Formula & Symmetry & System & Theory & Result \\
\hline
NbVN$_{2}$ & P$\bar{6}$m2 & (11$\bar{2}$0) facet, 8.6 Å film & GGA-PBEsol & density of states within about 0.2 eV of the Fermi level 0.569 states/eV per atom \\
LiAuO$_{2}$ & C2/c & - & GGA-PBEsol & lattice constant a 10.76 Å; lattice constant b 3.947 Å; lattice constant c 5.314 Å; β of the conventional cell 113.9 ° \\
As$_{2}$Sb$_{2}$Se$_{3}$Te$_{3}$ & Cm & $\mathrm{v_{Te}}^{0}$ (site 2 of 3), 30-atom cell & PBE0@PBE & calculated widest gap near the Fermi level 0.864 eV; calculated gap between filled and empty levels 0.864 eV \\
Cd$_{6}$ZnHg$_{3}$Se$_{2}$Te$_{8}$ & C2 & - & GGA-PBEsol & energy of mixing from Cd3Hg2SeTe4 and Cd3Zn2SeTe4 in the I-4m2 structure 0.053 meV/atom \\